Simulation summary

trigonal TiV₃C₂As₂(101̄0) surface (space group P3m1, #156) by r²SCAN -> surface energy 1.78 J m⁻²
Zn2SnSiP4 (space group I-4), (121) surface by r²SCAN+rVV10 -> surface energy 1.09 J m⁻²
WCo3 (space group P-6m2), (11-21) surface by r²SCAN -> surface energy 2.19 J m⁻²
MnAl2O4 spinel (space group Fd-3m), (331) surface by r²SCAN+U (remark: may be polar) -> surface energy 1.93 J m⁻²
hexagonal TaRu₃(0001) surface (space group P6̄m2, #187) by r²SCAN -> surface energy 2.56 J m⁻²
ThSi (space group Pnma), (001) surface by r²SCAN -> surface energy 1.13 J m⁻²
orthorhombic Y₄CuTe₃(010) surface (space group Cmmm, #65) by r²SCAN+rVV10 -> surface energy 0.74 J m⁻²
cubic ZrTaCo₄(311) surface (space group F4̄3m, #216) by r²SCAN -> surface energy 2.49 J m⁻²
Na2SnSe3 (space group P21/c), (110) surface by r²SCAN+rVV10 -> surface energy 0.34 J m⁻²
Ta4Nb8O28BrF3 (space group Cmmm), (001) surface by r²SCAN -> surface energy 0.77 J m⁻²
monoclinic Mg₄ZrTi₅O₁₆(112̄) surface (space group Cm, #8) by r²SCAN -> surface energy 1.16 J m⁻²
InAsS4 (space group I-4), (121) surface, another cut by r²SCAN -> surface energy 0.39 J m⁻²
Sc2MnFe3 (space group R-3m), (01-12) surface by r²SCAN -> surface energy 1.90 J m⁻²
hexagonal Zr₂Fe₃Al(101̄0) surface (space group P6₃/mmc, #194) by r²SCAN+rVV10 -> surface energy 2.52 J m⁻²
trigonal Sr₃CaMg₈(PO₄)₈(011̄1) surface (space group P3̄, #147) by r²SCAN -> surface energy 0.75 J m⁻²
monoclinic Lu₁₁HfSb₃SiO₂₈(100) surface (space group C2/m, #12) by r²SCAN -> surface energy 1.33 J m⁻²
orthorhombic CaIrGe₂(103) surface (space group Immm, #71) by r²SCAN -> surface energy 0.91 J m⁻²
monoclinic TiTa₂C₂(111̄) surface (space group C2/c, #15) by r²SCAN -> surface energy 2.43 J m⁻²
tetragonal Mg₂CdZnSe₄(102) surface (space group I4̄2m, #121) by r²SCAN -> surface energy 0.47 J m⁻²
monoclinic CaNb₂O₆(101) surface (space group P2₁/c, #14) by r²SCAN -> surface energy 1.06 J m⁻²
hexagonal TiNb₂AlC₂(101̄0) surface (space group P6₃/mmc, #194) by r²SCAN -> surface energy 2.16 J m⁻²
Ge(211) surface by r²SCAN -> surface energy 1.25 J m⁻² [measured: Ge (Fd-3m): surface energy 1.06 J/m² ({111} implied)]
rhombohedral Bi₂MnTe₄(0001) surface (space group R3̄m, #166) by r²SCAN+rVV10 -> surface energy 0.15 J m⁻²
Mg2SnSiAs4 (space group I-4), (100) surface by r²SCAN+rVV10 -> surface energy 0.97 J m⁻²